Within HSE06 ΔSCF on r2SCAN+rVV10 geometries, a C atom (in C3H8AlO2; bonded to H, O and 2 C) of the adsorbed product of the step O-AlMe(OiPr)* + H2O → O-Al(OH)(OiPr)* + CH4 (earlier: AlMe2(OiPr) monomer binds at O-H and loses Me as CH4) on HfO2(-111) (monoclinic, hydroxylated, 2.3 terminal OH nm⁻² + 2.3 bridging OH nm⁻²) (θ = 0.76 nm⁻²) (remark: not checked against measurements; the product may have lower forms) is found to have an EB(C 1s) − EB(C 1s of C bonded to H, O and 2 C in gaseous AlMe2(OiPr)) of -0.28 eV.

a 5-layer stack of InSe in AbbA BccB CaaC BccB CaaC stacking (stacking listed bottom to top, anions in uppercase) was studied in rev-vdW-DF2 (remark: not checked against measurements), where its change in average atomic-site electrostatic potential from layer 1 to layer 2 (numbered from the bottom up) equals 13.0 mV, its change in average atomic-site electrostatic potential from layer 2 to layer 3 (numbered from the bottom up) equals -5.6 mV, its change in average atomic-site electrostatic potential from layer 3 to layer 4 (numbered from the bottom up) equals 10.9 mV and its change in average atomic-site electrostatic potential from layer 4 to layer 5 (numbered from the bottom up) equals -31.5 mV.

Within r2SCAN ΔSCF on HSE06 geometries, a Hf atom (bonded to 5 O at 1.91 to 2.21 Å and 1 H at 2.35 Å; bonded to the added H; 2.9 Å into the amorphous Hf0.5Zr0.5O2 from the SiO2/Hf0.5Zr0.5O2 interface nearest the channel's lower face) at interstitial H (charge -1; 4.7 Å into the amorphous Hf0.5Zr0.5O2 from the SiO2/Hf0.5Zr0.5O2 interface nearest the channel's lower face) in a stack of Hf0.5Zr0.5O2 on Si(001) with an interfacial SiO2 layer (remark: atoms' shifts narrowly missed their lab check; one small model of the interface; a final state kept from drawing electrons into an empty level; the frozen core made Hf's shifts 21% too large in test molecules) is found to have a Hf 4f binding energy shift relative to the average inside the defect-free amorphous Hf0.5Zr0.5O2 of -0.10 eV.

Within HSE06 on r2SCAN geometries, ZnO [P63mc] (wurtzite structure, in compression along [10-10], other stresses relaxed) (remark: on a coarse k-mesh that may miss the band edges) is found to have an Eg at the highest stress reached with r2SCAN of 2.46 eV.